With DFT-r2SCAN, we obtain for a neutral Sb vacancy in La2Rh4SnSb3 (P4mm) a M_tot(with vacancy) − M_tot(pristine) of -0.20 μ_B.
Calculations on a neutral Bi vacancy defect in rhombohedral BiScS3 (R3c) with DFT-r2SCAN yield a M_tot(with vacancy) − M_tot(pristine) of 1 μ_B.
With DFT-r2SCAN, we obtain for the (101) surface plane of tetragonal Hf4CN (I41md) (remark: on the second side of (101), next to Hf) an activation barrier Ea for H2(ads) dissociation calculated with the r2SCAN functional of 0.05 eV, a r2SCAN dissociative adsorption energy of H2 (adjacent fragments) of -2.51 eV and a r2SCAN TS energy for H2 dissociation relative to the gas-phase molecule and clean surface of -0.27 eV.
With DFT-HSE06, we obtain for PdP2 (C2/c) a calculated band-gap energy of 1.0 eV. Measurements on it find a band gap of 0.65 eV.